## tetragonal BaRhAl6 [P4/mmm, No. 123]
SOGGA results
ΔHf: -0.4 eV/atom

## orthorhombic TiRh5 [Cmmm, No. 65]
RPA@r2SCAN results
ΔHf: -0.4 eV/atom

## WTaS2Se2 [P-6m2]
MS-PBEl results
remark: doubtful: it includes the strain energy of another functional's geometry
ΔHf: -0.7 eV/atom

## CaGeS2 [Pm]
MACE-MPA-0 (machine-learned potential) results
ΔHf: -1.2 eV/atom